[r2SCAN ΔSCF] amorphous InGaZnO4 (cooled at 270 K/ps), In atom (with a share of the trapped electrons; neighbours O at 2.19, 2.21, 2.22, 2.34 and 2.52 Å; nearest metal In at 2.66 Å; 4.64 Å from the defect) at an O vacancy holding one H (charge -1; as H on metal; the missing O was bonded to 1 In, 1 Ga and 1 Zn; nearest metals Zn at 1.5 Å, Ga at 2.0 Å, In at 2.8 Å, In at 3.2 Å and Ga at 3.3 Å) (remark: not checked against measurements; a learned potential made the glass; it may ionize in a larger cell; metals trap two of the electrons, and in HSE06 such forms are almost never as stable as charge +1; without the cell's charged background, about 0.2 eV higher per unit of positive charge): core-electron binding energy shift ΔCEBE of In 3d from the In mean in the defect-free film = -0.44 eV